compound; symmetry; case; functional; average DOS within approximately ±0.4 eV of the Fermi level [states/eV per atom]
PtZn7; Fm-3m; -; GAM; 0.251
Sc₅Ge₃ (scandium germanide); P6₃/mcm; Ta incorporated on the Ge sublattice (Ta_Ge), site fraction 1/12; DFT-PBEsol; 0.742
Pt4Pd3Al; I4/mmm; -; rev-vdW-DF2; 0.938
CaSc2Pt3; P4/mmm; Y substituting for Ca, 1 in 4; SCAN+rVV10; 0.478